Simulation summary

LC-ωPBE-D3(BJ)/SMD//B3LYP-D4 with no outer waters and a literature proton hydration energy predicts that the aqueous half-reaction [Fe(NH3)(H2O)5]³⁺ + e⁻ ⇌ [Fe(NH3)(H2O)5]²⁺ (remark: the same calculation in ωB97M-V/SMD missed its lab check; the method's mean absolute error on like measurements is 0.44 V) has a standard electrode potential relative to the standard hydrogen electrode (SHE) of 1.77 V.

ωB97M-V/SMD//B3LYP-D4 gives the aqueous Sc(OH)₂(H₂O)-OSc(OH)₂(H₂O) + HF₂⁻ reaction (Sc–O cleavage, Sc₂O₃ cluster model) (3 further explicit waters, etchant at 1 mol/L, a path on which the metal first binds the new group) (remark: this method missed its lab check; the metal has fewer neighbors than in many solids, so may react far more easily than its film; the metal may hold too few waters; ωB97M-V's barriers on metals are below measured ones; forms with a further bridge, which can be much lower, were left out) a gas-phase electronic contribution to the activation free energy at 25 °C of 34.6 kJ/mol, a solvation part of ΔG_act (continuum model, T = 25 °C) of 14.6 kJ/mol, a ΔZPE term of the free-energy barrier ΔG‡ at 25 °C of 1.0 kJ/mol, a thermal contribution to the activation enthalpy (excluding zero-point energy) at 25 °C of -3.9 kJ/mol and a -TΔS term in the Gibbs free energy barrier at 25 °C of 8.0 kJ/mol.

HSE06 on r²SCAN geometries predicts that an O atom (bonded to 1 In and 2 Ga; 2.73 Å from the defect) at interstitial H (charge -1; as H on metal; nearest metals In at 1.7 Å, Ga at 1.9 Å, Zn at 2.9 Å, Ga at 3.0 Å and Ga at 3.2 Å) in amorphous In-Ga-Zn oxide (In:Ga:Zn = 3:1:2) (remark: such values missed their lab check; a learned potential made the glass; usually not the lowest form at this charge) has a ¹⁷O quadrupole coupling C_Q (eQV_zz/h) of 6.59 MHz.

DD-RSH-CAM gives an interstitial N atom in rutile SnO₂ (P4₂/mnm) (remark: a lower state may be missing; this method missed its lab check on levels) a zero-phonon energy for electron capture at a centre of charge +3 of 2.23 eV, a lattice relaxation energy for electron capture by the +3 charge state of 1.81 eV, a mean phonon energy of the q → q − 1 electron-capture transition with q = +3 of 101 meV and a classical nonradiative multiphonon (NMP) barrier for electron capture in charge state +3 of 0.02 eV.

rev-vdW-DF2 predicts that an ordered monolayer of the sulfonic acid C12H26O3S (R-SO3H → RSO3* + H*, R = dodecyl, H* on a surface anion) on bare (1̄11)-oriented monoclinic HfO₂ surface (remark: not checked against measurements; a small difference, which magnifies errors) has a reaction energy ΔEr per molecule inserted into the monolayer (from 2.29 to 4.58 molecules/nm², negative if downhill) of -2.3 eV.

rev-vdW-DF2 gives the reaction TiCl4* + SiH3* → TiCl3* + SiH3Cl* on Si-terminated TiSi(210) (axes b < c < a) a breaking Ti-Cl bond distance at the TS of 2.37 Å, a Cl-Si bond length in the transition state (forming bond) of 2.83 Å, a ν‡ (magnitude of the imaginary frequency, fixed slab) of 125 1/cm, a transition-state net Bader charge of the adsorbate of -1.03 e and a ΔE_ZPE‡ for the forward reaction of -0.02 eV.

r²SCAN+rVV10 predicts that one Au atom on free-standing monolayer 1T-TiS2 with two S vacancies, one in each face and as close as they can be (where it lands) has a Bader partial charge of gold of -0.49 e, a Hirshfeld moment on Au of 0.01 μ_B, a total magnetisation of 3 μ_B and a minimum Au–Ti separation of 2.66 Å.

HSE06 gives threefold-coordinated Si atom bonded to two Si and one O, close to the interface of Hf₀.₅Zr₀.₅O₂/SiO₂ on Si(001) (0.5 Å into the Si from interface 4, the lower (001) face of Si against SiO2) (remark: one site in one model; shallow levels aren't counted) a charge state of lowest formation energy with EF at the silicon valence band edge of 1 e and a thermodynamically stable charge state for EF at the Si CBM of -1 e.

r²SCAN gives a Si₂O≡Si• centre near the interface of SiO₂ on Si₀.₇₅Ge₀.₂₅(001) pseudomorphically strained to Si (0.7 Å into the Si0.75Ge0.25 from interface 2, total charge 0, reaction: Si• + H2O → Si-OH + H) (remark: one path at one site in one model; the released atom ends up bonded, not free; not checked against measurements) an ETS − EIS of 0.08 eV, a reverse energy barrier of 1.18 eV and a reaction energy of -1.10 eV.

ωB97M-V/SMD//B3LYP-D4 gives the aqueous Si(GeH₃)(OH)₂-GeH₃ + HF₂⁻ reaction (Si–Ge cleavage, SiGe cluster model) (3 further explicit waters, etchant at 1 mol/L, associative path) (remark: this method missed its lab check) a free energy of the pre-reaction complex with respect to the isolated reactants at 25 °C of 15.8 kJ/mol, a Gibbs free energy change at 25 °C from the separated reactants to transition state 1 (Si-F bond-forming step) of 50.9 kJ/mol, a free energy of intermediate 1 (adduct) at 25 °C with respect to the separated reactants of 33.3 kJ/mol, a free energy of the second transition state (Si–Ge bond breaking) relative to the isolated reactants at 25 °C of 37.0 kJ/mol, a ΔG(IM2) relative to isolated reactants (bond cleaved, new group on central atom, T = 25 °C) of 15.0 kJ/mol and a relative Gibbs energy of the third transition state (hydrogen transfer, 25 °C, separated reactants = 0) of 34.0 kJ/mol.

HSE06 predicts that a Ga-on-As antisite defect in cubic GaAs (charge +1, spin 3/2, about Td symmetry, nucleus: As with 4 Ga at 2.45 Å, 8.03 Å from the atom with the most spin, mean of 12 alike) (remark: the ground state is unsure) has a CQ(⁷⁵As) of 5.00 MHz, an asymmetry parameter of the electric-field-gradient (EFG) tensor of 0.07, a N↑ − N↓ in the atom's Voronoi cell of 0.017 electrons, a spin-up minus spin-down s occupation in the atom's PAW sphere of 0.001 electrons and an atomic p spin population ρp (PAW sphere) of 0.009 electrons.

harmonic transition-state theory on r²SCAN+rVV10//rev-vdW-DF2 gives the reaction CF2* → CF* + F* on Co(0001) (remark: the same calculation in rev-vdW-DF2 missed its lab check on barriers) a log10 of the forward rate constant in s⁻¹ at 200 °C of 10.1, a log10 of the forward rate constant in s⁻¹ at 300 °C of 10.6, a log10 of the forward rate constant in s⁻¹ at 400 °C of 10.9 and a common logarithm of the rate constant of the back reaction in s⁻¹ per site, at 300 °C and unit coverages of -1.4.

HSE06 on r²SCAN geometries gives an In atom (bonded to 6 O; 3.72 Å from the defect) at interstitial H (charge -1; as H on metal; nearest metals Zn at 1.7 Å, In at 2.3 Å, In at 2.4 Å, In at 2.5 Å and In at 3.0 Å) in amorphous InGaZnO_x (In/Ga/Zn molar ratio 4/1/1) (remark: such values missed their lab check, which had only other elements; a learned potential made the glass; usually not the lowest form at this charge; includes a lasting rearrangement of the glass; the sign means little, as η is near 1) an indium-115 quadrupolar coupling C_Q of -111 MHz.

r²SCAN gives tetragonal (P42/nmc) ZrO2 with Sc on 6.25% of the cation sites and F on 3.12% of the anion sites (stress-free, one quasi-random Zr30Sc2O62F2 cell) (remark: not checked against measurements) a tr(ε∞)/3 of 4.97.

LDA gives antipolar orthorhombic (Pbca) ZrO2 with Fe on 12.5% of the cation sites and compensating vacancies on 3.12% of the O sites (stress-free, one quasi-random Zr28Fe4O62 cell) (remark: not checked against measurements) a pseudocubic lattice parameter, shortest axis of 4.973 Å, an intermediate edge length of the pseudocubic cell of 5.018 Å and a longest pseudocubic lattice constant of 5.172 Å.

HSE06 on r²SCAN geometries predicts that an In atom (bonded to 6 O; to 5 O without the defect; 2.77 Å from the defect) at interstitial H (charge -1; as a hydroxyl; nearest metals Zn at 2.4 Å, Ga at 2.5 Å, In at 2.6 Å, In at 2.7 Å and In at 2.8 Å) in amorphous InGaZnO_x (In/Ga/Zn molar ratio 5/1/3) (remark: such values missed their lab check, which had only other elements; a learned potential made the glass; metals trap two of the electrons, and in HSE06 such forms are almost never as stable as charge +1) has an indium-115 quadrupolar coupling C_Q of 127 MHz.

r²SCAN+rVV10 predicts that HfF4 adsorbed on amorphous Al2O3 with 7.2 OH per nm² (coverage 0.90 per nm², intact) (remark: one small patch, and a learned potential made the glass; the surface is metastable, as it has a lower form; a bond of the surface opens) has a net Bader charge of the adsorbate of -0.22 e and an adsorbate-induced shift of the vacuum level of 1.14 eV.

r²SCAN predicts that a Ge DB backed by three Ge atoms near the Ge(001)/GeO₂ interface (1.5 Å into the Ge from interface 2, total charge +1, reaction: Ge-H + H in a bond of the channel → bare Ge + H2) (remark: one path at one site in one model; an end point may not be fully relaxed; more than one step, with one saddle converged; not checked against measurements) has a relative energy of the transition state (zero: isolated neutral dangling bond + gaseous H₂ + hole at the top of the Ge valence band) of 1.12 eV.

r²SCAN+rVV10 gives SiF2 adsorbed on bare Mo(110) (coverage 0.89 per nm², intact) an E_def,surf of 0.07 eV, an E_def(adsorbate) of 0.08 eV, an adsorbate-surface interaction energy E_int at the adsorbed geometry of -3.04 eV, an Ec^nl contribution to E_ads of -0.25 eV, a zero-point energy change upon adsorption (ΔZPE) of 0.04 eV and a highest adsorbate harmonic frequency of 882 1/cm.

rev-vdW-DF2 gives adsorbed B2 on Si-terminated C54-TiSi₂(111) (remark: this method missed its lab check) a reaction energy of formation from gaseous BH₃ and gaseous H₂ of -1.71 eV.

r²SCAN + a Boltzmann size-effect model gives CrB-type YSi (Cmcm) ((100) top surface, current in that plane and perpendicular to [001], single crystal with fully diffuse surfaces) (remark: not checked against measurements; its bulk resistivity comes from a calculation that missed its lab check) an electrical resistivity at T = 295 K for a square cross-section interconnect line with 5 nm width of 125 uOhm cm, an electrical resistivity at T = 295 K for a square cross-section interconnect line with 10 nm width of 79.0 uOhm cm and an electrical resistivity at T = 295 K for a square cross-section interconnect line with 20 nm width of 56.7 uOhm cm.

HSE06 predicts that Se replacing N in hexagonal GaN (in its lowest form at each charge) (remark: not checked against measurements) has an E_f(strained) − E_f(unstrained) for q = +1 at EF = E_VBM, hydrostatic ΔV/V0 = -1.5% of 309 meV, an E_f(strained) − E_f(unstrained) for q = +1 at EF = E_VBM, hydrostatic ΔV/V0 = +1.5% of -300 meV, a change in defect formation energy at -2% biaxial strain in the (001) plane for charge state +1, with the Fermi level at the VBM of 684 meV, a change in defect formation energy at +2% biaxial strain in the (001) plane for charge state +1, with the Fermi level at the VBM of -511 meV, a ΔEf (q = +1, EF = E_VBM) at -1% strain under uniaxial stress along [100] of 150 meV and a ΔEf (q = +1, EF = E_VBM) at +1% strain under uniaxial stress along [100] of -77 meV.

DD-PBE0 on HSE06 geometries gives a Si-on-N antisite defect in β-Si₃N₄ (charge 0, spin 1/2, on the N site with 3 Si at a mean 1.73 Å, about C3h symmetry) (remark: this charge is never the stable one) a total spin-up minus spin-down population of the N atoms of 0.33 electrons and a total spin-up minus spin-down population of the Si atoms of 0.67 electrons.

optB88-vdW//r²SCAN+rVV10 predicts that the reaction O-H* + MoCl5 → O-MoCl4* + HCl at a full inhibitor layer of ethanol (bound by EtOH + OH* → C2H5O* + H2O; 3.4 per nm²), less one molecule per cell, on amorphous MoO3 with 4.1 OH per nm² (a model of molybdenum's native oxide) (1.46 nm² cell) (remark: not checked against measurements; a structure isn't fully relaxed; from a constrained structure, not a true saddle; its electronic state is in doubt; one patch of a glass that a learned potential made; the top may be a constrained point on the way into the layer) has an apparent activation energy relative to the separated reactants of -1.12 eV, a reaction barrier from the adsorbed state of 0.45 eV and an inhibitor-induced shift in transition-state energy (inhibited minus uninhibited surface, each at its best site) of -0.68 eV.